DFT results

We ran r2SCAN on an O atom (bonded to 2 In and 1 Ga; 3.05 Å from the defect) at interstitial H (charge -1; as H on metal; nearest metals In at 1.8 Å, In at 2.0 Å, In at 3.3 Å, Zn at 3.4 Å and Ga at 3.4 Å) in InGaZnO4 in a low-density amorphous state at 5.53 g/cm³ (remark: not checked against measurements; a learned potential made the glass; usually not the lowest form at this charge; without the cell's charged background, about 0.2 eV higher per unit of positive charge; with the core hole its sign may differ) and found that its ΔEB(O 1s, initial state) with respect to the pristine-film O average is -0.37 eV and its initial-state contribution to the O 1s binding energy shift, referenced to the same atom with no defect present is -0.28 eV.